First-principles data

1. C6H6N4O4 (space group P-1): r2SCAN+rVV10 shortest H–N bond length 1.01 Å, shortest C–H bond length 1.08 Å, shortest O–N bond length 1.24 Å, shortest C–N bond length 1.33 Å
2. FrCuNpSe3 (space group Cmcm): r2SCAN+rVV10 shortest Cu–Se bond length 2.42 Å, shortest Np–Se bond length 2.81 Å, shortest Fr–Se bond length 3.66 Å
3. KCdAsCl6 (space group P312): r2SCAN+rVV10 shortest As–Cl bond length 2.51 Å, shortest Cd–Cl bond length 2.62 Å, shortest K–Cl bond length 3.08 Å
4. Ba3Ga4Al4 (space group Immm): r2SCAN meta-GGA shortest Ga–Al bond length 2.57 Å, shortest Ba–Al bond length 3.48 Å